rev-vdW-DF2 run on Cu2Bi2AsNCl2 in R3m, at 1.5 GPa finished: DOS within ~0.2 eV of E_F = 0.539 states/eV per atom
DFT (LDA) run on TaNbCN in Pmm2 finished: DOS within ~0.2 eV of E_F = 0.540 states/eV per atom, ⟨v_F⟩ = 3.645 10⁵ m/s
DFT-r2SCAN run on cubic Sr2VReS6 in Fm-3m, #225 finished: DOS within ~0.2 eV of E_F = 0.527 states/eV per atom, highest spin moment of any atom = 0.001 Bohr magnetons
DFT (LDA) run on LiCNi3 in Pm-3m, on the lattice of MgCNi3 finished: DOS within ~0.2 eV of E_F = 0.928 states/eV per atom, near-E_F spin polarization = 14.32 %, highest spin moment of any atom = 0.145 Bohr magnetons
DFT-PBEsol run on tetragonal Fe4CoNi3 in I4/mmm, #139 finished: DOS within ~0.2 eV of E_F = 0.879 states/eV per atom, near-E_F spin polarization = -31.14 %, highest spin moment of any atom = 2.480 Bohr magnetons
DFT-PBE run on orthorhombic Ru3Pt in Imm2, #44, +2.25% biaxial strain in the (001) plane finished: DOS within ~0.2 eV of E_F = 1.232 states/eV per atom, ⟨v_F⟩ = 3.555 10⁵ m/s, average in-plane normal stress (+ tensile, − compressive) = 11.55 GPa
DFT-PBEsol run on orthorhombic Fe3Ni3AlSb in Amm2, #38 finished: DOS within ~0.2 eV of E_F = 0.794 states/eV per atom, near-E_F spin polarization = -30.82 %, highest spin moment of any atom = 1.998 Bohr magnetons
DFT-PBEsol run on rhombohedral NiFeO3 in R32, #155 finished: DOS within ~0.2 eV of E_F = 0.691 states/eV per atom, highest spin moment of any atom = 2.118 Bohr magnetons
DFT-PBEsol run on orthorhombic Ni2GaSb in Pmn21, #31 finished: DOS within ~0.2 eV of E_F = 0.315 states/eV per atom
DFT-PBE run on cubic MnNiAlSn in F-43m, #216, on the lattice of MnNiGaSn finished: DOS within ~0.2 eV of E_F = 0.650 states/eV per atom, ⟨v_F⟩ = 3.170 10⁵ m/s, near-E_F spin polarization = -47.31 %, highest spin moment of any atom = 3.329 Bohr magnetons
RPBE run on NiGe in P63/mmc finished: DOS within ~0.2 eV of E_F = 0.467 states/eV per atom, ⟨v_F⟩ = 6.895 10⁵ m/s
DFT-PBE run on tetragonal Sn2FeNbO6 in P4/mmm, #123 finished: DOS within ~0.2 eV of E_F = 0.336 states/eV per atom, near-E_F spin polarization = -53.11 %, highest spin moment of any atom = 2.840 Bohr magnetons
DFT-PBE run on fluorite-type CoSi2, -3% uniaxial strain along [110] finished: DOS within ~0.2 eV of E_F = 0.333 states/eV per atom, ⟨v_F⟩ = 7.464 10⁵ m/s
DFT-PBEsol run on tetragonal Ba2PbSnO6 in P4/mmm, #123, +1% uniaxial strain along [110], other dimensions held (remark: doubtful: the average over energy may be far from the value at the Fermi level itself, and can even change the other way) finished: DOS within ~0.2 eV of E_F = 0.225 states/eV per atom
r²SCAN+rVV10 run on trigonal ZrTe2 in P-3m1, #164 finished: DOS within ~0.2 eV of E_F = 0.207 states/eV per atom, ⟨v_F⟩ = 4.002 10⁵ m/s
DFT-PBE run on orthorhombic ordered Si0.5Sn0.5 in Amm2, #38 (remark: doubtful) finished: DOS within ~0.2 eV of E_F = 0.097 states/eV per atom
WC run on orthorhombic In3Sb in Pmm2, #25 finished: DOS within ~0.2 eV of E_F = 0.502 states/eV per atom, ⟨v_F⟩ = 8.247 10⁵ m/s
RPBE run on hexagonal TaMoS4 in P-6m2, #187, +3.6% biaxial strain in the (0001) plane, other dimensions held finished: DOS within ~0.2 eV of E_F = 0.408 states/eV per atom
DFT-PBE run on tetragonal HfCoNiSi2 in I-4m2, #119 finished: DOS within ~0.2 eV of E_F = 0.515 states/eV per atom, near-E_F spin polarization = 1.86 %, highest spin moment of any atom = 0.643 Bohr magnetons
DFT-PBE run on tetragonal SiAl7 in P4/mmm, #123 finished: DOS within ~0.2 eV of E_F = 0.375 states/eV per atom
DFT-PBE run on gamma-TiAl, +2% uniaxial strain along [100], other dimensions held finished: DOS within ~0.2 eV of E_F = 0.918 states/eV per atom, ⟨v_F⟩ = 3.656 10⁵ m/s, energy difference ΔE with respect to the unstrained lattice = 4.134 meV per atom, uniaxial normal stress (compression negative) = 3.706 GPa
DFT (LDA) run on trigonal CoPtCu in P3m1, #156, -1.6% biaxial strain in the (0001) plane finished: DOS within ~0.2 eV of E_F = 0.905 states/eV per atom, ⟨v_F⟩ = 3.793 10⁵ m/s, near-E_F spin polarization = -61.36 %, highest spin moment of any atom = 1.660 Bohr magnetons
DFT (LDA) run on hexagonal Mn2AlSb3 in P-6m2, #187, at 9 GPa (remark: doubtful) finished: DOS within ~0.2 eV of E_F = 0.590 states/eV per atom
TPSS run on orthorhombic VWN2 in Pmm2, #25, +0.8% biaxial strain in the (001) plane finished: DOS within ~0.2 eV of E_F = 0.474 states/eV per atom
DFT-r2SCAN run on tetragonal ordered Ti0.5Zr0.5N in P4/mmm, #123 finished: DOS within ~0.2 eV of E_F = 0.413 states/eV per atom, ⟨v_F⟩ = 7.393 10⁵ m/s
optB88-vdW run on monoclinic ordered Sn0.5Si0.125Ge0.375 in Cm, #8, -3% biaxial strain in the (001) plane finished: DOS within ~0.2 eV of E_F = 0.108 states/eV per atom, energy difference ΔE with respect to the unstrained lattice = 15.83 meV per atom, average in-plane normal stress (+ tensile, − compressive) = -2.890 GPa
DFT-PBEsol run on monoclinic Pt3PdGeSi3 in Pm, #6, +0.5% biaxial strain in the (010) plane finished: DOS within ~0.2 eV of E_F = 0.244 states/eV per atom, energy difference ΔE with respect to the unstrained lattice = 0.447 meV per atom, average in-plane normal stress (+ tensile, − compressive) = 1.041 GPa
vdW-DF-C09 run on Mn7Co in Pmmm finished: DOS within ~0.2 eV of E_F = 1.294 states/eV per atom, near-E_F spin polarization = 12.23 %, highest spin moment of any atom = 1.842 Bohr magnetons
DFT-PBE run on monoclinic IrCoNi2Si4 in Pm, #6 finished: DOS within ~0.2 eV of E_F = 0.356 states/eV per atom
DFT-PBEsol run on AgCrF3 in I4/mcm, spins alternating (101) planes finished: DOS within ~0.2 eV of E_F = 0.314 states/eV per atom, near-E_F spin polarization = -69.91 %, highest spin moment of any atom = 3.510 Bohr magnetons, total energy with respect to the ferromagnetically initialized calculation = 138.0 meV per Cr atom
AM05 run on tetragonal ScHfCu2 in P4/mmm, #123, +0.5% uniaxial strain along [100] finished: DOS within ~0.2 eV of E_F = 1.122 states/eV per atom
r²SCAN+D3(BJ) run on Ga3NAs2 in Imm2 finished: DOS within ~0.2 eV of E_F = 0.013 states/eV per atom